crystal  space group  system  functional  adsorption energy of O from the exchange-correlation functional chosen for this run [eV]
orthorhombic CaTiO<sub>3</sub>  Pnma  (001) face  r2SCAN  2.91